- orthorhombic perovskite potassium metaniobate, -2.4% biaxial strain in the (001) plane: revTPSS energy relative to the unstrained cell 16.77 meV/atom, mean in-plane stress, positive in tension -8.236 GPa
- 2H-carborundum (#186), -1.6% uniaxial strain along [1-100]: EDIP (force field) energy relative to the unstrained cell 3.244 meV/atom, uniaxial stress, positive in tension -6.265 GPa
- InGa2AlP4 (#115), -0.5% biaxial strain in the (001) plane: GGA-PBEsol energy relative to the unstrained cell 0.484 meV/atom, mean in-plane stress, positive in tension -0.615 GPa
- PtMn (P4/mmm), -1.6% uniaxial strain along [001]: GGA-PBEsol energy relative to the unstrained cell 1.779 meV/atom, uniaxial stress, positive in tension -2.673 GPa
- trigermanium tetranitride (#159), +1.2% biaxial strain in the (11-20) plane: PET-OMat-S (machine-learned potential) energy relative to the unstrained cell 3.626 meV/atom, mean in-plane stress, positive in tension 3.816 GPa
- Cu2NiSiO4 (P2/m), +0.8% uniaxial strain along [001]: MACE-MPA-0 (machine-learned potential) energy relative to the unstrained cell 0.576 meV/atom, uniaxial stress, positive in tension 2.214 GPa
- Sc2GaAlN4 (#82), +0.8% biaxial strain in the (001) plane: GGA-PBEsol energy relative to the unstrained cell 0.525 meV/atom, mean in-plane stress, positive in tension 0.881 GPa
- Nb4N5 (#87), +1.6% biaxial strain in the (001) plane: PET-MAD-S 1.6 (machine-learned potential) energy relative to the unstrained cell 8.883 meV/atom, mean in-plane stress, positive in tension 7.463 GPa
- two-layer pseudowollastonite (monocalcium silicate), +1% biaxial strain in the (001) plane: MACE-MPA-0 (machine-learned potential) energy relative to the unstrained cell 0.886 meV/atom, mean in-plane stress, positive in tension 1.017 GPa
- tetradymite-type Sb2SeTe2, +6.75% shear strain between [1-100] and [0001]: r²SCAN+rVV10 energy relative to the unstrained cell 5.136 meV/atom, shear stress 0.574 GPa
- indium orthotantalate (#12), +1.5% uniaxial strain along [010]: GGA-PBEsol energy relative to the unstrained cell 2.169 meV/atom, uniaxial stress, positive in tension 3.264 GPa
- MgCaO2 (#166), -1.6% biaxial strain in the (0001) plane: rigid-ion Morse (force field) energy relative to the unstrained cell 4.568 meV/atom, mean in-plane stress, positive in tension -4.041 GPa